With vdW-DF-cx, we obtain for TiSi5C6 (P3m1) a hole mass (harmonic mean over directions) of 0.786 m_e.
With DFT-LDA, we obtain for KClF2 (R-3m) (remark: doubtful) a hole mass (harmonic mean over directions) of 3.173 m_e.